{"compound": "ZnBe(SeO4)2", "space_group": "P-4", "method": "AFQMC on cohesion (against r2SCAN)", "change in cohesive energy on going from DFT to auxiliary-field QMC [eV atom⁻¹]": -0.04}
{"compound": "monoclinic aluminium orthoborate", "space_group": "C2/c", "method": "AFQMC on cohesion (against r2SCAN)", "change in cohesive energy on going from DFT to auxiliary-field QMC [eV atom⁻¹]": -0.03}
{"compound": "rhombohedral ZrNbN₃", "space_group": "R3c", "method": "AFQMC on cohesion (against r2SCAN)", "change in cohesive energy on going from DFT to auxiliary-field QMC [eV atom⁻¹]": 0.23}
{"compound": "rhombohedral NaScGaZr₂N₅", "space_group": "R3m", "method": "AFQMC on cohesion (against r2SCAN)", "change in cohesive energy on going from DFT to auxiliary-field QMC [eV atom⁻¹]": 0.10}
{"compound": "ZnScGaZrN4", "space_group": "P3m1", "method": "AFQMC on cohesion (against r2SCAN)", "change in cohesive energy on going from DFT to auxiliary-field QMC [eV atom⁻¹]": 0.07}
{"compound": "monoclinic Mg₃GaN₃", "space_group": "P2/m", "method": "AFQMC on cohesion (against r2SCAN)", "change in cohesive energy on going from DFT to auxiliary-field QMC [eV atom⁻¹]": -0.02}
{"compound": "tetragonal BaCuTeF", "space_group": "P4/nmm", "method": "AFQMC on cohesion (against r2SCAN)", "change in cohesive energy on going from DFT to auxiliary-field QMC [eV atom⁻¹]": -0.10}
{"compound": "HgGaTeSeI", "space_group": "Cm", "method": "AFQMC on cohesion (against r2SCAN+rVV10)", "change in cohesive energy on going from DFT to auxiliary-field QMC [eV atom⁻¹]": -0.09}
{"compound": "cristobalite-type phosphoryl nitride", "space_group": "I2₁2₁2₁", "method": "AFQMC on cohesion (against r2SCAN)", "change in cohesive energy on going from DFT to auxiliary-field QMC [eV atom⁻¹]": -0.02}
{"compound": "tetragonal Sr₄CaO₅", "space_group": "I4/m", "method": "AFQMC on cohesion (against r2SCAN)", "change in cohesive energy on going from DFT to auxiliary-field QMC [eV atom⁻¹]": -0.09}
{"compound": "Y2PtZrO6", "space_group": "C2/m", "method": "AFQMC on cohesion (against r2SCAN)", "change in cohesive energy on going from DFT to auxiliary-field QMC [eV atom⁻¹]": 0.09}
{"compound": "cubic InAl₃P₄", "space_group": "P4̄3m", "method": "AFQMC on cohesion (against r2SCAN)", "change in cohesive energy on going from DFT to auxiliary-field QMC [eV atom⁻¹]": 0.08}
{"compound": "rhombohedral ScAl(BO₃)₂", "space_group": "R3̄", "method": "AFQMC on cohesion (against r2SCAN)", "change in cohesive energy on going from DFT to auxiliary-field QMC [eV atom⁻¹]": -0.04}
{"compound": "orthorhombic BeGeN₂", "space_group": "Pna2₁", "method": "AFQMC on cohesion (against r2SCAN)", "change in cohesive energy on going from DFT to auxiliary-field QMC [eV atom⁻¹]": 0.03}
{"compound": "rhombohedral LiMoAsS", "space_group": "R3m", "method": "AFQMC on cohesion (against r2SCAN+rVV10)", "change in cohesive energy on going from DFT to auxiliary-field QMC [eV atom⁻¹]": 0.19}
{"compound": "Al3BC3", "space_group": "P63/mmc", "method": "AFQMC on cohesion (against r2SCAN)", "change in cohesive energy on going from DFT to auxiliary-field QMC [eV atom⁻¹]": -0.14}
{"compound": "tetragonal ZnGa₂GeAs₄", "space_group": "I4̄2m", "method": "AFQMC on cohesion (against r2SCAN)", "change in cohesive energy on going from DFT to auxiliary-field QMC [eV atom⁻¹]": 0.06}
{"compound": "rhombohedral BaCdPF", "space_group": "R3̄m", "method": "AFQMC on cohesion (against r2SCAN)", "change in cohesive energy on going from DFT to auxiliary-field QMC [eV atom⁻¹]": -0.07}
{"compound": "tetragonal Pb₃Ti₂O₇", "space_group": "I4/mmm", "method": "AFQMC on cohesion (against r2SCAN)", "change in cohesive energy on going from DFT to auxiliary-field QMC [eV atom⁻¹]": -0.04}
{"compound": "B1 beryllium monoxide", "method": "AFQMC on cohesion (against r2SCAN)", "change in cohesive energy on going from DFT to auxiliary-field QMC [eV atom⁻¹]": -0.13}
{"compound": "BaMgO2", "space_group": "P3121", "method": "AFQMC on cohesion (against r2SCAN)", "change in cohesive energy on going from DFT to auxiliary-field QMC [eV atom⁻¹]": -0.09}
{"compound": "orthorhombic LiBe₄N₃", "space_group": "Cmcm", "method": "AFQMC on cohesion (against r2SCAN)", "change in cohesive energy on going from DFT to auxiliary-field QMC [eV atom⁻¹]": -0.12}
{"compound": "BaInBi", "space_group": "P3m1", "method": "AFQMC on cohesion (against r2SCAN+rVV10)", "change in cohesive energy on going from DFT to auxiliary-field QMC [eV atom⁻¹]": -0.19}
{"compound": "herzenbergite (stannous sulfide)", "method": "AFQMC on cohesion (against r2SCAN+rVV10)", "change in cohesive energy on going from DFT to auxiliary-field QMC [eV atom⁻¹]": -0.02}